DFT results

Ta substituting for Ru in amorphous Ru72B28, average over sites; r2SCAN (remark: not checked against measurements; a learned potential made the glass; only 2 sites gave a value; sites were chosen for an easy hop of the host's atom); hopping barrier to a neighbouring vacant Ru site 0.82 eV
Ga substituting for Ru in amorphous Ru50Zr50, average over sites; RPBE on r²SCAN geometries (remark: not checked against measurements; a learned potential made the glass; sites were chosen for an easy hop of the host's atom); hopping barrier to a neighbouring vacant Ru site 1.04 eV